Calculations on Al2PAs (P-4m2) with WC yield a directional harmonic mean hole mass ⟨1/mh*⟩⁻¹ of 0.283 m0.

With GW (G0W0 from PBEsol), we obtain for PtS (P42/mmc) a calculated direct band gap of 1.327 eV. In the lab, PtS (P42/mmc) shows a band gap of 0.64 eV (thermal gap).

With DFT (PBE), we obtain for GeSi5 (I-4m2) a cell volume per atom of 21.0 Å3/atom.

With revTPSS, we obtain for rock-salt BaS (Fm-3m) (-2.4% biaxial strain in the (110) plane) a calculated direct band gap of 2.236 eV. When unstrained BaS (NaCl structure, Fm-3m) is measured, the smallest direct gap is 3.94 eV (2 K, at X).